At the r²SCAN level, an O atom (bonded to 2 In and 2 Zn; 2.75 Å from the defect) at interstitial H (charge +1; as a hydroxyl; nearest metals Zn at 2.5 Å, Zn at 2.5 Å, In at 2.6 Å, In at 2.8 Å and In at 3.1 Å) in InGaZnO₄ (amorphous) (remark: such values missed their lab check; a learned potential made the glass; includes a lasting rearrangement of the glass) shows a quadrupole coupling C_Q of ¹⁷O of -2.43 MHz and a field-gradient asymmetry η of 0.36.